At the HSE06 on r²SCAN geometries level, a Ga atom (neighbours O at 1.88, 1.91, 1.97 and 1.98 Å; H at 1.61 Å; nearest metal Ga at 2.83 Å; 1.61 Å from the defect) at an O vacancy holding one H (charge 0; as H on metal; the missing O was bonded to 3 Ga; nearest metals Ga at 1.7 Å, Ga at 1.8 Å, Ga at 2.1 Å, Ga at 3.4 Å and Ga at 3.4 Å) in Ga2O3 (amorphous) (remark: not checked against measurements; a learned potential made the glass; this method's Ga and In couplings were 30 to 70% too small in two measured radicals; the isotropic part lacks core polarization; this form is never the stable one in HSE06) shows an A_iso(⁶⁹Ga) of 482 MHz, a ⁶⁹Ga principal hyperfine coupling (smallest in magnitude) of 462 MHz, a ⁶⁹Ga hyperfine tensor eigenvalue of second-largest magnitude of 463 MHz and a gallium-69 principal hyperfine parameter A of largest magnitude of 523 MHz.
At the LAK on r²SCAN geometries level, a Ga atom (neighbours O at 1.84, 1.86, 1.86 and 1.97 Å; nearest metal Ga at 2.85 Å; 4.83 Å from the defect) at an O vacancy (charge +1; the missing O was bonded to 3 Ga; nearest metals Ga at 1.8 Å, Ga at 2.1 Å, Ga at 2.6 Å, Ga at 3.1 Å and Ga at 3.1 Å) in a-GaZnO (Ga:Zn = 5:1) (remark: not checked against measurements; a learned potential made the glass; the isotropic part lacks core polarization; this form is never the stable one in HSE06) shows an A_iso(⁶⁹Ga) of 19.2 MHz, a ⁶⁹Ga principal hyperfine coupling (smallest in magnitude) of 17.3 MHz, a ⁶⁹Ga hyperfine tensor eigenvalue of second-largest magnitude of 17.9 MHz and a gallium-69 principal hyperfine parameter A of largest magnitude of 22.6 MHz.
According to HSE06 on r²SCAN geometries, a Ga atom (neighbours O at 1.78 and 1.91 Å; H at 1.71 Å; nearest metal Ga at 2.96 Å; 1.69 Å from the defect) with the most spin in its sphere at an O vacancy holding one H (charge 0; as H on metal; the missing O was bonded to 2 Ga and 1 Zn; nearest metals Ga at 1.7 Å, Ga at 1.8 Å, Zn at 3.1 Å, Zn at 3.4 Å and In at 3.8 Å) in a-InGaZnO4 at a low density of 5.24 g/cm³ (remark: not checked against measurements; a learned potential made the glass; this method's Ga and In couplings were 30 to 70% too small in two measured radicals; the isotropic part lacks core polarization; this form is never the stable one in HSE06) has an A_iso(⁶⁹Ga) of 1933 MHz, a ⁶⁹Ga principal hyperfine coupling (smallest in magnitude) of 1858 MHz, a ⁶⁹Ga hyperfine tensor eigenvalue of second-largest magnitude of 1862 MHz and a gallium-69 principal hyperfine parameter A of largest magnitude of 2080 MHz.
According to DFT (r2SCAN), a Ga atom (neighbours O at 1.86, 1.88 and 1.91 Å; nearest metal Zn at 2.81 Å; 1.92 Å from the defect) with the most spin in its sphere at an O vacancy (charge +1; the missing O was bonded to 2 Ga and 1 Zn; nearest metals Ga at 1.9 Å, Zn at 2.3 Å, Ga at 2.4 Å, Ga at 2.9 Å and Ga at 3.3 Å) in a-GaZnO (Ga:Zn = 2:1) (remark: not checked against measurements; a learned potential made the glass; this method's Ga and In couplings were 30 to 70% too small in two measured radicals; the isotropic part lacks core polarization; this form is never the stable one in HSE06) has an A_iso(⁶⁹Ga) of 2579 MHz, a ⁶⁹Ga principal hyperfine coupling (smallest in magnitude) of 2507 MHz, a ⁶⁹Ga hyperfine tensor eigenvalue of second-largest magnitude of 2510 MHz and a gallium-69 principal hyperfine parameter A of largest magnitude of 2720 MHz.